Calculations on S on O's site next to S on O's site in monoclinic HfO2 (space group P21/c) (charge +1, spin 1/2, on the O site with 3 Hf at a mean 2.08 Å and the O site with 3 Hf at a mean 2.08 Å, about C1 symmetry, nucleus: Hf with 6 O at 2.04 to 2.26 Å and 1 S at 2.60 Å, 2.6 Å from the atom with the most spin) with DFT-HSE06 (remark: this charge is never the stable one; the isotropic part lacks core polarization) yield an isotropic ¹⁷⁷Hf hyperfine coupling a of -6.73 MHz and an axial ¹⁷⁷Hf hyperfine coupling b (A∥ = a + 2b) of -0.31 MHz.